Calculated properties

DFT-r2SCAN run on indium antimonide (F-43m), pure shear stress on the (111) plane in the [1-10] direction (remark: this method missed its lab check) finished: ideal shear strength (first maximum of the true stress) = 3.24 GPa, ratio of ideal shear strength to shear modulus = 0.182
r2SCAN on HSE06 geometries run on tetragonal rutile tin dioxide, Mn(Sn) center, charge -1, spin 2, about C2h symmetry, nucleus: O with 2 Sn at 2.00 to 2.01 Å and 1 Mn at 2.12 Å, 2.12 Å from the atom with the most spin, mean of 2 alike (remark: in a test radical the isotropic part was over 25% off the all-electron value) finished: a_iso(¹⁷O) = -14.7 MHz, ¹⁷O anisotropic HFCC A_aniso (A∥ = A_iso + 2A_aniso) = -1.54 MHz
rev-vdW-DF2//r2SCAN+rVV10 run on HfOF2 in the amorphous phase, ligand transfer F* + BCl3 → Cl* + BFCl2, which hands Cl to a top Hf atom (originally bonded to 6 F), simulation cell with a 1.39 nm² cross-section parallel to the surface (remark: not checked against measurements; one site of one small amorphous model) finished: relative energy of the most stable bound configuration found, referenced to the separated reactants = -1.05 eV, energy of the separated products relative to the most strongly bound state found = 0.76 eV
ωB97M-V/SMD//B3LYP-D4 run on the aqueous cleavage of the Si-O bond of Si(CH3)2-O in the ring Si(CH3)2O(SiH2O)3 (a cluster model of a low-k organosilicate) by OH⁻, 3 further explicit waters, etchant at 1 mol/L, associative path (remark: this method missed its lab check) finished: relative Gibbs energy of the pre-reactive complex (25 °C, separated reactants as zero) = 34.8 kJ/mol, Gibbs free energy of the first transition state (Si-O bond formation) relative to the separated reactants at 25 °C = 67.1 kJ/mol, relative Gibbs energy of the intermediate adduct (25 °C, separated reactants taken as zero) = 42.6 kJ/mol, G_rel(TS2) at 25 °C (Si–O bond rupture, isolated reactants = 0) = 50.4 kJ/mol, Gibbs free energy change from the separated reactants to the product complex at 25 °C = -6.5 kJ/mol
LAK on r2SCAN geometries run on amorphous phase of In-Ga-Zn-O with 2:3:1 cation stoichiometry, O atom (bonded to 1 In and 2 Ga at 1.86 to 2.24 Å), melt-quench model no. 3, without defects (remark: such values missed their lab check; a learned potential made the glass) finished: ¹⁷O C_Q = 4.65 MHz
DFT-HSE06 run on N vacancy with added 2 F near the interface of pseudomorphic Al0.25Ga0.75N on GaN(0001), 1.0 Å into the Al0.25Ga0.75N from interface 1, the Ga face, (0001), of GaN against Al0.25Ga0.75N (remark: one site in one model; not checked against measurements) finished: ΔE_rxn for passivation at E_F = (E_C + E_V)/2 of GaN (molecular F2 reservoir, negative = exothermic) = -6.41 eV, passivation reaction energy (negative if exothermic) from 2 HF, releasing H2 (Fermi level at mid-gap of GaN) = -0.60 eV
LAK on r2SCAN geometries run on amorphous phase of In-Ga-Zn-O with 1:3:2 cation stoichiometry, Ga atom (with a share of the trapped electrons; neighbours O at 1.84, 1.95 and 2.05 Å; nearest metal Zn at 2.45 Å; 1.38 Å from the defect) at an O vacancy (charge 0; the missing O was bonded to 1 Ga and 3 Zn; nearest metals Zn at 1.2 Å, Ga at 1.4 Å, Zn at 3.0 Å, Zn at 3.2 Å and Ga at 3.2 Å) (remark: such values missed their lab check; a learned potential made the glass; includes a lasting rearrangement of the glass) finished: ⁷¹Ga quadrupolar coupling constant C_Q = -31.0 MHz, electric field gradient asymmetry parameter = 0.44
ωB97M-V/SMD//B3LYP-D4 with no outer waters run on [TeOF3(OH)]²⁻ dianion in the aqueous phase, square pyramid, multiplicity 1 finished: HOMO energy level (E_HOMO) = -9.259 eV, lowest virtual orbital energy ε_L (possibly a diffuse state) = 0.890 eV, ΔE_solv (continuum model) = -889.0 kJ/mol, dipole moment μ about the centre of mass = 5.52 D
rev-vdW-DF2 run on HfI4* → HfI3* + I* on Si-terminated HfSi(210) (b < c < a) (remark: this method missed its lab check) finished: activation energy from the adsorbed reactant = 0.17 eV, TS energy vs. gas-phase reactant = -3.25 eV
r2SCAN+rVV10 run on bare TiN(100), C atom (in CH3; bonded to 3 H, and to Ti of the surface) of the adsorbed product of the step AlMe3 → AlMe2* + Me*, coverage 0.86 per nm² (remark: the program warned about the relaxation's electronic state; the product may have lower forms) finished: d_C-H = 1.10 angstrom, C–Ti(surf) bond length = 2.16 angstrom, Δz above the uppermost heavy atom of the adsorbate-free surface = 2.3 angstrom
r2SCAN ΔSCF on r2SCAN+rVV10 geometries run on chlorinated α-phase Al2O3(0001) bearing 5.1 terminal chlorine (Cl) and 5.1 bridging OH groups per nm², Zn atom (in C2H5Zn; bonded to C, and to 2 O of the surface) of the adsorbed product of the step O-H* + ZnEt2 → O-ZnEt* + C2H6, at a coverage of 0.73/nm² (remark: its lab check passed, but had no case like this; its calibration, in a metal, may not carry over; the product may have lower forms) finished: Zn 2p3/2 core ionization energy (relative to the vacuum level of the surface with no adsorbate, calibrated using one experimental peak) = 1028.94 eV
HSE06+D3(BJ) run on interstitial hydrogen close to the interface of a-HfO2 on 1L WSe2, 0.3 Å into monolayer WSe2 from interface 1, bonded to 1 O in charge state +1 and to 1 Hf in charge state -1 (remark: one site in one model) finished: shortest bond length of the H atom, to Hf, charge state 0 = 2.108 angstrom
r2SCAN+rVV10 run on germanium (100) surface in the 2×1 reconstruction with one hydrogen atom at each end of every dimer, etch step (*Ge)2(*GeH)Ge(NH2) + H2O(g) → (*Ge)2Ge(NH2)(OH) + *GeH2 (H2O breaking the Ge-Ge dimer bond), computational cell spanning 1.28 nm² in the surface plane (remark: this method missed its lab check on barriers) finished: activation barrier relative to the adsorbed reactants = 1.27 eV, relative TS energy (separated reactants = 0) = 0.82 eV, reverse barrier = 0.97 eV
RPBE on r2SCAN geometries run on trimolybdenum silicide (Pm-3n), Y(Si) center (remark: not checked against measurements) finished: Y impurity formation energy, referenced to bulk Y and bulk Si = 4.28 eV
rev-vdW-DF2 run on CH2NH2* fragmentation step giving CH2* + NH2* on a RuAl(110) slab with an Al/Ru mixed termination (remark: further bonds break past the saddle) finished: breaking C-N bond distance at the TS = 2.09 angstrom, magnitude of the TS imaginary frequency with the slab atoms held fixed = 374 cm⁻¹, transition-state net Bader charge of the adsorbate = -0.83 e, zero-point energy contribution to the forward activation barrier = -0.21 eV
TASK run on interstitial O near the interface of amorphous HfO2 on amorphous Al2O3, 5.1 Å into the amorphous Al2O3 from interface 2, bonded to 2 O at charge +2, bonded to 3 Al at charge -2 (remark: one site in one model; the defect moves or rebonds away from this site; its depth differs with its charge; the same calculation in HSE06 missed its lab check) finished: effective correlation energy U for defect charge q = +1 = -0.66 eV, effective correlation energy U for defect charge q = 0 = 1.42 eV
DFT-HSE06 run on periclase (magnesium oxide), Na(i) center, net charge +1 e finished: distance between Na and its 4 nearest O neighbours = 1.95 angstrom, force constant k of the Na–O stretch (4 nearest O atoms) = 12.1 eV/Å², distance between Na and its 4 nearest Mg neighbours = 2.16 angstrom, force constant k of the Na–Mg stretch (4 nearest Mg atoms) = 6.1 eV/Å²
LAK on r2SCAN geometries run on a-InGaZnO4 (cooling rate 270 K/ps), In atom (bonded to 6 O; 3.85 Å from the defect) at an O vacancy with one H 3.5 Å away (charge -1; as H on metal; the missing O was bonded to 1 In and 3 Zn; the metals nearest to the vacant site are In at 1.6 Å, In at 1.8 Å, Zn at 2.0 Å, Zn at 3.6 Å and In at 3.9 Å) (remark: such values missed their lab check, which had only other elements; a learned potential made the glass; metals trap two of the electrons, and in HSE06 such forms are almost never as stable as charge +1; includes a lasting rearrangement of the glass) finished: ¹¹⁵In C_Q = 160 MHz
HSE06 on r2SCAN+rVV10 geometries run on a (111) superlattice of rock-salt SrO and BaO, 3 and 1 cation planes in turn, stress-free (remark: not checked against measurements) finished: ΔE with respect to 0.75 SrO (rock salt) + 0.25 BaO (rock salt) = 34.8 meV per formula unit
DFT-r2SCAN run on amorphous In-Ga-Zn oxide (In:Ga:Zn = 2:1:3), O atom (bonded to 1 In and 3 Zn; 3.86 Å from the defect) at an O vacancy (charge 0; the missing O was bonded to 1 In and 2 Zn; nearest metals Zn at 1.2 Å, In at 1.8 Å, Zn at 2.5 Å, Zn at 3.3 Å and Zn at 3.3 Å) (remark: not checked against measurements; a learned potential made the glass; with the core hole its sign may differ) finished: ΔE_B(O 1s, initial state) with respect to the pristine-film O average = -0.49 eV, change in the atom's initial-state O 1s binding energy on introducing the defect = -0.04 eV
G0W0@ωB97X-D3(BJ)//ωB97X-D3(BJ) run on gaseous InMeCl, name: chloro(methyl)indium (remark: not checked against measurements) finished: vertical ionization energy from occupied level 7 (counted from the HOMO, degenerate levels as one) = 13.7 eV, vertical ionization energy from occupied level 8 (counted from the HOMO, degenerate levels as one) = 14.6 eV, vertical ionization energy from occupied level 9 (counted from the HOMO, degenerate levels as one) = 22.2 eV, vertical ionization energy from occupied level 10 (counted from the HOMO, degenerate levels as one) = 23.5 eV, vertical ionization energy from occupied level 11 (counted from the HOMO, degenerate levels as one) = 24.9 eV, vertical ionization energy from occupied level 12 (counted from the HOMO, degenerate levels as one) = 24.9 eV
B3LYP-D4/C-PCM run on first transition state in the aqueous cleavage of the Si-N bond of Si(SiH3)2(NH2)-NHSiH3 (a cluster model of silicon-rich nitride) by OH⁻, 3 further explicit waters, etchant at 1 mol/L, associative path; at this point: Si-O forms finished: Si–N_LG distance (LG: leaving group) = 1.735 angstrom, imaginary frequency (absolute value) = 84 cm⁻¹, r(Si–O, forming) = 2.569 angstrom, angle between the forming bond and the leaving-group bond = 77 degrees
ωB97M-V/SMD//B3LYP-D4 run on aqueous reaction H2O2 + [Si(OH)3(OB(OH)3)]⁻ → Si(OH)3(OOH) + [B(OH)4]⁻, 1 M undissociated species in pure water, implicit solvent only (remark: checked against only a few measurements; continuum solvation is poor at so high a charge) finished: reaction free energy at 25 °C = 35.0 kJ/mol, electronic energy change of the reaction = 46.8 kJ/mol
r2SCAN+rVV10 run on SnS2 (P-3m1), cleavage on the (0001) plane, 1T polytype, cut between atomic planes 3.03 Å apart, with S outermost on both sides finished: constrained (uniaxial-strain) modulus M normal to the plane = 27 GPa